crystal, symmetry, case, functional, remark, result
A15 Nb3Au, -, "Ga_Au defect, on 1 of 8 sublattice sites", r²SCAN, -, substitution energy E_sub -0.77 eV
TaFeGe, P-62m, "(10-10) surface, 10.7 Å film", r²SCAN, doubtful, surface formation energy 1.90 J/m^2
Ag4 Ta1, No. 87, -, GGA-PBEsol, -, heat of formation 0.32 eV atom⁻¹
Ge3 O9 Ti1 Zr2, No. 143, "Ga_Ge defect (site 2 of 3), on 1 of 9 sublattice sites", GGA-PBEsol, -, total spin moment per cell 1 μB; largest on-site spin moment 0.208 μB
Ba1 La1 Pd2 Sb2(11-20), No. 164, 4.6 Å thick, GGA-PBEsol, -, surface formation energy 0.95 J/m^2
Hf1 O6 Ti2, No. 8, "neutral V_Ti defect (site 1 of 2), calculated in a cell of 36 atoms", GGA-PBEsol, -, total spin moment per cell 3.995 μB; largest on-site spin moment 0.667 μB
Ge2 Sn2 Sr1, -, "(11-20)-cut slab, slab thickness of about 10 Å, indexed in the ordered cell, Sn atoms nearest the surface replaced with Pb", GGA-PBEsol, -, density of states within about 0.2 eV of the Fermi energy 0.539 states/eV per atom
In6 Y1, -, "(100)-cut slab, roughly 10 Å in thickness, outermost In sites occupied by Zn", r²SCAN, -, work function Φ 3.96 eV
HfRh4Zn2Ga, P4/mmm, "neutral Hf vacancy, 32-atom cell", HSE06, -, density of states within about 0.4 eV of the Fermi energy 0.289 states/eV per atom
NiAu2In, I4/mmm, "(100) surface, 6.1 Å film", LDA, -, work function Φ 4.90 eV
La2PdCu, Amm2, "(010) surface, 3.9 Å film", GGA-PBEsol, -, density of states within about 0.2 eV of the Fermi energy 1.253 states/eV per atom
Pd1 Pt3 W2(110), No. 25, 9.0 Å thick, LDA, -, density of states within about 0.2 eV of the Fermi energy 0.601 states/eV per atom
Sr2AlNbO6, Fm-3m, "Hf substituting for Nb, 1 in 4", MS1, doubtful, total spin moment per cell 0.332 μB; largest on-site spin moment 0.028 μB
Al1 Ni6 Zr1, No. 123, "Zn_Ni defect (next to 4 Al and 8 Ni), on 1 of 24 sublattice sites", GGA-PBEsol, -, substitution energy E_sub -0.26 eV
NiCu6Al, P4/mmm, "Pt substituting for Cu (next to 2 Al, 8 Cu and 2 Ni), 1 in 24", SG4, -, density of states within about 0.4 eV of the Fermi energy 0.385 states/eV per atom
O8 Pb2 Te1 U1(001), No. 14, 11.9 Å thick, GGA-PBEsol, -, CBM depth below vacuum 4.10 eV
Ti2Ta2CoAl7, Imm2, "neutral Ti vacancy (site 1 of 2), 24-atom cell, from the pure elements", GGA-PBEsol, -, energy of formation 2.20 eV
chalcopyrite zinc germanium arsenide, -, "Ta_Ge defect, on 1 of 8 sublattice sites", DD-RSH-CAM, -, theoretical energy gap between occupied and unoccupied states 0.531 eV; total spin moment per cell 1 μB; largest on-site spin moment 0.613 μB
Ca2 Ga1 Ir2 Si1, No. 99, "Na_Ca defect (8-fold site), on 1 of 8 sublattice sites", r2SCAN+SOC, -, density of states within about 0.4 eV of the Fermi energy 0.349 states/eV per atom
Ti4RhPd, P4/mmm, -, PET-MAD-S 1.6 (machine-learned potential), -, heat of formation -0.58 eV atom⁻¹
Al1 La5 Zn4(101), No. 123, 10.9 Å thick, HSE06, -, theoretical bandgap 0.00 eV
Ca2 Cl3 O2, No. 12, -, MACE-MPA-0 (machine-learned potential), doubtful: it relaxed to a cell whose proportions differ from the given one's by over 8%, G_H 10.85 GPa; modulus of elasticity (Hill average) 28.35 GPa; Poisson's ratio from the Hill-averaged bulk and shear moduli 0.307; longitudinal sound velocity v_l (polycrystalline) 4.110 km/s; transverse elastic wave velocity in the polycrystal 2.169 km/s; Debye temperature from elastic constants 255.8 K
ScZr2Fe, Pnma, "(110) surface, 7.7 Å film", LDA, -, density of states within about 0.2 eV of the Fermi energy 1.171 states/eV per atom
Ca5Pt2, C2/c, "(001) surface, 11.2 Å film", vdW-DF3-opt1, -, work function Φ 3.09 eV